Computed values

Crystal & Symmetry & Case & Method & Remark & Atomic volume [Å^3/atom] \\
\hline
ScGaZnO4 & R3m & under biaxial strain of +1.5% in the (0001) plane & DFT-LDA & - & 11.2 \\
AgZn2I5 & P1 & - & GGA-PBEsol & doubtful: it relaxed to a cell whose proportions differ from the given one's by over 8% & 36.5 \\
VTa4NbC6 & P-3m1 & - & PET-OMAD-S (machine-learned potential) & - & 10.6 \\
Ba4Li3AgSb4 & Imm2 & - & r²SCAN & - & 32.0 \\